Formula  Case  Theory  Remark  Change in the mean binding-energy difference O 1s less In 3d (relative to crystalline In2O3) [eV]  Change in the mean binding-energy difference O 1s less Ga 2p (relative to crystalline β-Ga2O3) [eV]  Change in the mean binding-energy difference O 1s less Zn 2p (relative to crystalline ZnO) [eV]
a-InGaZnO (In:Ga:Zn = 5:1:3)  undefected host, quenched structure no. 5  r2SCAN ΔSCF  such values missed their lab check; a learned potential made the glass  0.03  -0.32  -0.40
a-InGaZnO (In:Ga:Zn = 2:1:3)  undefected host, quenched structure no. 4  r2SCAN ΔSCF  such values missed their lab check; a learned potential made the glass  -0.07  -0.56  -0.51